Calculated properties

Formula	Symmetry	Case	Theory	Result
GaAs	F-43m	under a constant hydrostatic tension of 2 GPa, in shear on (111) along [11-2], other stresses relaxed, stress and strain counted from the hydrostatic state	r2SCAN	strain enthalpy ΔH at shear strain γ = 21% 99.6 meV per atom; strain enthalpy ΔH at shear strain γ = 24.5% 130.0 meV per atom; strain enthalpy ΔH at shear strain γ = 28% 162.5 meV per atom; strain enthalpy ΔH at shear strain γ = 31.5% 196.6 meV per atom; strain enthalpy ΔH at shear strain γ = 35% 231.5 meV per atom; strain enthalpy ΔH at shear strain γ = 38.5% 266.7 meV per atom
NiAl	No. 221	relaxed [100] tensile loading at a fixed hydrostatic pressure of 4 GPa, with the pressurized crystal as the stress and strain reference	r2SCAN	enthalpy per atom at 15% tensile strain relative to zero strain 58.6 meV per atom; enthalpy per atom at 17.5% tensile strain relative to zero strain 75.3 meV per atom; enthalpy per atom at 20% tensile strain relative to zero strain 93.2 meV per atom; enthalpy per atom at 22.5% tensile strain relative to zero strain 113.0 meV per atom; enthalpy per atom at 25% tensile strain relative to zero strain 134.6 meV per atom; enthalpy per atom at 27.5% tensile strain relative to zero strain 159.2 meV per atom